Calculations on omega-phase Ti (pressure: 8 GPa) with DFT (r2SCAN) yield a mean Fermi velocity of 2.468 10⁵ m/s.

With PET-OMat-S (machine-learned potential), we obtain for Ba2In2O5 [Ima2] (+2% uniaxial strain along [100]) an energy relative to the unstrained cell of 1.695 meV/atom and a uniaxial stress, positive in tension of 1.548 GPa.